Within hybrid DFT (HSE06), oxygen vacancy near the a-SiO2/a-InGaZnO4 interface (model 2) (1.8 Å from interface 2 in a-SiO2, coordinated by 1 In and 1 Si) (remark: one site in one model; one charge is only metastable; not converged with the cell's size; this method missed its lab check; includes rebonding) is found to have a vertical CTL (+1 → +2) referenced to the VBM of a-InGaZnO4 of 0.48 eV, a Franck-Condon shift in the final state of the +1 → +2 charge transition of 2.91 eV and a ΔQ = (Σ mi ΔR_i²)^½ between charge states +2 and +1 of 11.6 amu^½ Å.